compound; case; functional; remark; lowest harmonic frequency in the band [1/cm]; harmonic wave number of the uppermost mode in the band [1/cm]
W(110) (clean); band of the antisymmetric C-H stretch of CH2 bonded to C and Ru (2 modes per cell) at the reacting site after the step Ru(dmbd)(CO)3 → Ru(dmbd)(CO)2* + CO* (dmbd = 2,3-dimethylbutadiene), 1.1 nm² cell; r²SCAN+rVV10; "such values missed their lab check in r2SCAN+rVV10; the product may have lower forms"; 3201; 3205